Calculated properties

first transition state in the aqueous cleavage of the Si-O bond of Si(OH)F2-OH by two HF, 3 further explicit waters, etchant at 1 mol/L, its parts already together, associative path; at this point: Si-F forms and 2 H transfers; ωB97M-V/SMD//B3LYP-D4; WBI of the Si–O bond to the leaving group: 0.76; central Si atomic charge (IAO): 2.02 e; IAO partial charge of the leaving oxygen atom: -0.90 e; WBI(Si–F, forming): 0.21
TS1 for Si–O cleavage by H₃PO₄ in the SiO₂ cluster model Si(OH)F₂-OSiH₃ in aqueous solution, 1 further explicit water, etchant at 1 mol/L, associative path; at this point: Si-O forms; ωB97M-V/SMD//B3LYP-D4; WBI of the Si–O bond to the leaving group: 0.76; central Si atomic charge (IAO): 2.02 e; IAO partial charge of the leaving oxygen atom: -1.02 e; WBI(Si–O, forming): 0.21